Simulation summary

With r2SCAN+U, we obtain for tetragonal V₂MnHgO₆ (space group I4₁/amd, No. 141) a maximum local moment m_max of 3.97 μB, a magnetization of 0.00 T and a FM stabilisation energy against the most favourable competing order of -1 meV per magnetic atom. With r2SCAN+U+rVV10, we obtain for orthorhombic VSr₂O₃Cl (space group Pmmn, No. 59) a maximum local moment m_max of 1.40 μB, a magnetization of 0.00 T and a FM stabilisation energy against the most favourable competing order of -41.8 meV per magnetic atom. With r2SCAN+U, we obtain for tetragonal Mn₄SiO₆ (space group I4̄, No. 82) a maximum local moment m_max of 4.06 μB, a magnetization of 0.00 T and a FM stabilisation energy against the most favourable competing order of -101 meV per magnetic atom. With r²SCAN, we obtain for cubic Co₇U₄Si₆ (space group Im3̄m, No. 229) a maximum local moment m_max of 1.98 μB, a magnetization of 0.46 T, an abs(P(EF)) of 75 % and a FM stabilisation energy against the most favourable competing order of 26 meV per magnetic atom.